When the reaction CH2CH* → CH2C* + H* on Rh(100) is calculated with r2SCAN+rVV10//rev-vdW-DF2 (remark: the same calculation in rev-vdW-DF2 missed its lab check), the forward barrier E_a,fwd, referenced to the adsorbed reactant is 0.42 eV.
We ran rev-vdW-DF2 on the reaction Co(acac)2* → Co(CH3C(O)CHC(CH2)O)(acac)* + H* on Co/Si-terminated CoSi(100) precovered with 2.6 N(CH3)2 per nm² (1.56 nm² cell, acac: acetylacetonate) (remark: this method missed its lab check on clean surfaces' barriers) and found that its forward barrier E_a,fwd, referenced to the adsorbed reactant is 0.80 eV, its E_TS − E(gas-phase reactant) is -0.44 eV and its coverage-induced shift of the transition-state energy from its clean-surface value, both relative to the gas phase is 1.85 eV.
When C₂H₂* → CHC* + H* on the Al-terminated D0₂₃ ZrAl₃(110) surface is calculated with optB88-vdW//rev-vdW-DF2 (remark: the same calculation in rev-vdW-DF2 missed its lab check), the forward barrier E_a,fwd, referenced to the adsorbed reactant is 1.61 eV and the E_TS − E(gas-phase reactant) is -0.87 eV.
When the Si₂Cl₆* → 2SiCl₃* step on Si-terminated TaSi₂(101̄2) + 11.8 Si/nm² (lateral cell area: 1.53 nm²) is calculated with r2SCAN+rVV10//rev-vdW-DF2 (remark: the same calculation in rev-vdW-DF2 missed its lab check on clean surfaces' barriers), the forward barrier E_a,fwd, referenced to the adsorbed reactant is 1.72 eV, the E_TS − E(gas-phase reactant) is 1.05 eV and the coverage-induced shift of the transition-state energy from its clean-surface value, both relative to the gas phase is 0.68 eV.
We ran r2SCAN+rVV10//rev-vdW-DF2 on the reaction Al(iPr-amd)(CH3)2* → Al(CH3)2* + iPr-amd* on Al/Cu-terminated η2-CuAl(001) (axes b < c < a) (iPr-amd: N,N'-diisopropylacetamidinate) (remark: the same calculation in rev-vdW-DF2 missed its lab check) and found that its forward barrier E_a,fwd, referenced to the adsorbed reactant is 0.04 eV and its E_TS − E(gas-phase reactant) is -1.27 eV.
When the reaction Ni(tmeda)(C2H4)Cl* → Ni(tmeda)Cl* + C2H4* on Al-terminated NiAl(100) (tmeda: tetramethylethylenediamine) is calculated with RPBE//rev-vdW-DF2 (remark: a bond is so stretched that an adsorbate may be little more than its pieces; an earlier saddle may be higher; further bonds break past the saddle; the top lies below the separated reactants or products), the forward barrier E_a,fwd, referenced to the adsorbed reactant is -0.23 eV.
We ran rev-vdW-DF2 on the reaction N2H4* → NH2NH* + H* on Mo(321) precovered with 1.2 PhEt per nm² (1.67 nm² cell, PhEt: ethylbenzene) (remark: this method missed its lab check on clean surfaces' barriers) and found that its forward barrier E_a,fwd, referenced to the adsorbed reactant is 0.52 eV and its reverse barrier height, E_b,rev, from products at infinite separation on the surface is 1.76 eV.
We ran RPBE//rev-vdW-DF2 on the reaction Cu(hfac)(vtms)* → Cu(CF3C(O)CC(CF3)O)(vtms)* + H* on Al-terminated θ-CuAl2(001) precovered with 21.9 Cu per nm² (1.83 nm² cell, hfac: hexafluoroacetylacetonate, vtms: vinyltrimethylsilane, SiC5H12) (remark: the surface itself rearranges; the layer rearranges into a lower form than its reference; it may split as it lands; counts from the reactant's rearranged layer; the top may be too high, as its layer is in a higher form than the reactant's; the layer is metastable; the reactant is unbound in this method, so this means little) and found that its forward barrier E_a,fwd, referenced to the adsorbed reactant is 1.75 eV.
When CH₂* → CH* + H* on Si-terminated HfSi(210) (b < c < a) is calculated with optB88-vdW//rev-vdW-DF2 (remark: the same calculation in rev-vdW-DF2 missed its lab check), the forward barrier E_a,fwd, referenced to the adsorbed reactant is 1.00 eV.
When the reaction WF6* → WF5* + F* on Si-terminated tetragonal WSi2(112) precovered with 3.2 N(CH3)2 per nm² (1.24 nm² cell) is calculated with optB88-vdW//rev-vdW-DF2 (remark: the same calculation in rev-vdW-DF2 missed its lab check on clean surfaces' barriers), the forward barrier E_a,fwd, referenced to the adsorbed reactant is 0.31 eV.
When the reaction Ni(tmeda)Cl2* → Ni(CH3N(CH2)CH2CH2N(CH3)CH3)Cl2* + H* on Ni/Si-terminated NiSi(111) precovered with 7.8 Ni per nm² (1.54 nm² cell, tmeda: tetramethylethylenediamine) is calculated with r2SCAN+rVV10//rev-vdW-DF2 (remark: the same calculation in rev-vdW-DF2 missed its lab check on clean surfaces' barriers; an adsorbed state may be short-lived; it may split as it lands; may be bound too weakly, as this method favours another spin), the forward barrier E_a,fwd, referenced to the adsorbed reactant is 0.92 eV.
When the reaction MoOI3* → MoI3* + O* on Si-terminated Mo5Si3(110) is calculated with rev-vdW-DF2 (remark: this method missed its lab check), the forward barrier E_a,fwd, referenced to the adsorbed reactant is 0.18 eV.